Calculated properties

a-SiO2 with a free-OH surface coverage of 1.4 groups/nm², etch step (*O)3SiF + HF(g) → (*O)2SiF2 + *OH (HF breaking the Si-O back bond, with a neighbouring group of the surface as the proton's relay), fourfold-coordinated Si, initially 1.58 Å from F and 1.63/1.63/1.65 Å from its O neighbors, 1.63 Å bond dissociates, 1.45 nm² simulation cell; rev-vdW-DF2//r²SCAN+rVV10 (remark: not checked against measurements; one patch of a glass that a learned potential made; one site of one small amorphous model; the surface is metastable, as it has a lower form); reactant adsorption energy (negative if bound): -0.58 eV; energy of reaction from isolated reactants to product at the most favorable site sampled: -1.83 eV
hydrogen-passivated Ge(100)-2×1 surface with one hydrogen atom on each dimer atom, etch step (*Ge)2(*GeH)Ge• + CH2F2(g) → (*Ge)2(*GeH)GeF + CH2F(g) (the dangling bond taking F from CH2F2), computational cell spanning 1.28 nm² in the surface plane; rev-vdW-DF2//r²SCAN+rVV10 (remark: not checked against measurements); reactant adsorption energy (negative if bound): -0.20 eV; relative energy of the separated products (separated reactants = 0): 0.48 eV; reaction energy from separated reactants to adsorbed products: 0.26 eV; desorption energy of the gas-phase product: 0.23 eV